Calculated properties

| formula | case | theory | remark | result |
|---|---|---|---|---|
| amorphous In-Ga oxide (In:Ga = 2:1) | O atom (bonded to 3 In and 1 Ga; 3.66 Å from the defect) at an O vacancy (charge +2; the missing O was bonded to 2 In and 1 Ga; nearest metals In at 2.2 Å, In at 2.2 Å, Ga at 2.9 Å, In at 3.1 Å and Ga at 3.2 Å) | LAK on r2SCAN geometries | such values missed their lab check; a learned potential made the glass | NQCC C_Q for ¹⁷O -2.57 MHz |
| non-crystalline In–Ga–Zn oxide with [In]:[Ga]:[Zn] = 2:3:1 | O atom (neighbours Ga at 1.92 Å (which has 4 O), Ga at 1.93 Å (4 O), Zn at 2.22 Å (4 O), Zn at 2.25 Å (4 O); 1.72 Å from the defect) at an O vacancy (charge +2; the missing O was bonded to 2 Ga and 1 Zn; nearest metals Ga at 2.0 Å, Zn at 2.1 Å, Zn at 2.7 Å, Ga at 3.2 Å and Ga at 3.2 Å) | r2SCAN | such values missed their lab check; a learned potential made the glass; includes a lasting rearrangement of the glass | NQCC C_Q for ¹⁷O 3.13 MHz; quadrupolar asymmetry parameter η$_Q$ 0.36 |
| non-crystalline In–Ga–Zn oxide with [In]:[Ga]:[Zn] = 1:4:1 | O atom (bonded to 2 Ga and 1 Zn; 3.23 Å from the defect) at an O vacancy (charge +2; the missing O was bonded to 2 Ga and 1 Zn; nearest metals Ga at 2.3 Å, Zn at 2.4 Å, Ga at 2.6 Å, Ga at 3.5 Å and Ga at 3.6 Å) | HSE06 on r2SCAN geometries | such values missed their lab check; a learned potential made the glass | NQCC C_Q for ¹⁷O 5.99 MHz |
| a-Ga-Zn-O (cation ratio Ga:Zn = 2:1) | O atom (bonded to 2 Ga and 1 Zn; 2.99 Å from the defect) at an O vacancy with one H 3.6 Å away (charge -1; as H on metal; the missing O was bonded to 2 Ga and 1 Zn; the metals nearest to the vacant site are Ga at 1.5 Å, Ga at 1.6 Å, Zn at 2.1 Å, Ga at 3.2 Å and Ga at 3.2 Å) | LAK on r2SCAN geometries | such values missed their lab check; a learned potential made the glass; metals trap two of the electrons; includes a lasting rearrangement of the glass | NQCC C_Q for ¹⁷O 4.24 MHz |
| a-Ga-Zn-O (cation ratio Ga:Zn = 5:1) | O atom (neighbours Ga at 1.90 Å (which has 5 O), Ga at 1.95 Å (6 O), Zn at 1.97 Å (4 O); 2.69 Å from the defect) at interstitial H (charge -1; as H on metal; nearest metals Ga at 1.5 Å, Zn at 2.0 Å, Ga at 3.0 Å, Ga at 3.3 Å and Ga at 3.3 Å) | r2SCAN | such values missed their lab check; a learned potential made the glass; usually not the lowest form at this charge; includes a lasting rearrangement of the glass | NQCC C_Q for ¹⁷O 6.06 MHz; quadrupolar asymmetry parameter η$_Q$ 0.28 |
| a-In-Ga-O (cation ratio In:Ga = 1:5) | O atom (bonded to 3 Ga; 3.06 Å from the defect) at an O vacancy (charge +2; the missing O was bonded to 1 In and 2 Ga; nearest metals Ga at 1.9 Å, In at 2.2 Å, Ga at 2.3 Å, Ga at 3.2 Å and Ga at 3.3 Å) | r2SCAN | such values missed their lab check; a learned potential made the glass | NQCC C_Q for ¹⁷O 5.44 MHz; quadrupolar asymmetry parameter η$_Q$ 0.72 |
| a-In-Zn-O (cation ratio In:Zn = 2:1) | O atom (bonded to 2 In and 2 Zn at 1.97 to 2.18 Å), pristine, quenched model 6 | HSE06 on r2SCAN geometries | such values missed their lab check; a learned potential made the glass | NQCC C_Q for ¹⁷O -2.53 MHz |
| amorphous In-Zn oxide (In:Zn = 5:1) | O atom (bonded to 4 In; 3.51 Å from the defect) at interstitial H (charge -1; as H on metal; nearest metals In at 1.9 Å, In at 1.9 Å, In at 3.2 Å, In at 3.2 Å and In at 3.5 Å) | LAK on r2SCAN geometries | such values missed their lab check; a learned potential made the glass; usually not the lowest form at this charge; includes a lasting rearrangement of the glass; the sign means little, as η is near 1 | NQCC C_Q for ¹⁷O 2.30 MHz |
| a-Ga-Zn-O (cation ratio Ga:Zn = 1:1) | O atom (bonded to 1 Ga and 2 Zn; 3.22 Å from the defect) at an O vacancy (charge 0; the missing O was bonded to 2 Ga and 1 Zn; nearest metals Ga at 1.2 Å, Ga at 1.7 Å, Zn at 2.7 Å, Ga at 3.1 Å and Zn at 3.3 Å) | LAK on r2SCAN geometries | such values missed their lab check; a learned potential made the glass | NQCC C_Q for ¹⁷O 4.37 MHz |
| a-Ga-Zn-O (cation ratio Ga:Zn = 1:5) | O atom (bonded to 4 Zn; 3.28 Å from the defect) at interstitial H (charge -1; as a hydroxyl; nearest metals Zn at 2.2 Å, Zn at 2.4 Å, Zn at 2.4 Å, Zn at 2.4 Å and Zn at 2.8 Å) | HSE06 on r2SCAN geometries | such values missed their lab check; a learned potential made the glass; it may ionize in a larger cell; metals trap two of the electrons, and in HSE06 such forms are almost never as stable as charge +1; includes a lasting rearrangement of the glass | NQCC C_Q for ¹⁷O -2.39 MHz |
| amorphous InGaZnO$_4$ with a low mass density of 4.75 g cm⁻³ | O atom (of a hydroxyl; neighbours Ga at 1.91 Å (which has 4 O), Zn at 1.93 Å (3 O); H at 0.994 Å; 0.99 Å from the defect) at two interstitial H from a split H2 (charge 0; as one H on metal and a hydroxyl; the metals nearest to either H are Zn at 1.6 Å, Ga at 2.5 Å, Zn at 2.5 Å, Ga at 3.2 Å and In at 3.7 Å) | r2SCAN | such values missed their lab check; a learned potential made the glass | NQCC C_Q for ¹⁷O 6.02 MHz; quadrupolar asymmetry parameter η$_Q$ 0.71 |
| a-In-Zn-O (cation ratio In:Zn = 1:2) | O atom (bonded to 1 In and 3 Zn; 3.28 Å from the defect) at interstitial H (charge -1; as a hydroxyl; nearest metals Zn at 2.4 Å, Zn at 2.4 Å, Zn at 2.4 Å, Zn at 2.4 Å and In at 2.5 Å) | HSE06 on r2SCAN geometries | such values missed their lab check; a learned potential made the glass; it may ionize in a larger cell; metals trap two of the electrons, and in HSE06 such forms are almost never as stable as charge +1; the sign means little, as η is near 1 | NQCC C_Q for ¹⁷O 2.51 MHz |